{"formula": "triclinic MgGaAlSeS2Te", "sg": "P1, no. 1", "case": "+0.8% biaxial strain in the (001) plane", "xc": "PBEsol", "static k value": 9}
{"formula": "tetragonal LaTeF", "sg": "P4/nmm, no. 129", "xc": "PBEsol", "elastic-constant Debye temperature TD [K]": 274.5}
{"formula": "monoclinic MgAgAl4", "sg": "C2/m, no. 12", "case": "+2.4% biaxial strain in the (001) plane", "xc": "EAM (force field)", "lowest optical-branch frequency at the BZ center (negative for an imaginary mode) [cm-1]": 65.10}
{"formula": "stannite Cu2CdSiTe4", "sg": "I-42m", "case": "+1% biaxial strain in the (001) plane", "xc": "PBEsol", "lowest optical-branch frequency at the BZ center (negative for an imaginary mode) [cm-1]": 41.71}